formula	symmetry	case	theory	result
CaF2-type NiSi2	-	-	r²SCAN+rVV10	work of adhesion to Al(111) by r2SCAN+rVV10 1.94 J/m²; energy of the interface with Al(111) by r2SCAN+rVV10 0.51 J/m²; wetting ratio with Al(111) by r2SCAN+rVV10 0.89
DyZrP2 (dysprosium zirconium phosphide)	R-3m, #166	partner: Al(111)	r²SCAN+rVV10	work of adhesion to Al(111) by r2SCAN+rVV10 1.13 J/m²; wetting ratio with Al(111) by r2SCAN+rVV10 0.51; energy of the interface with Al(111) by r2SCAN+rVV10 0.99 J/m²
Ti6SnO (titanium tin oxide)	P63/m, #176	partner: Al(111)	r²SCAN+rVV10	work of adhesion to Al(111) by r2SCAN+rVV10 3.41 J/m²
NiCuAl3 intermetallic	P2/m, #10	partner: Al(111)	r²SCAN+rVV10	work of adhesion to Al(111) by r2SCAN+rVV10 2.12 J/m²; wetting ratio with Al(111) by r2SCAN+rVV10 0.97; energy of the interface with Al(111) by r2SCAN+rVV10 0.69 J/m²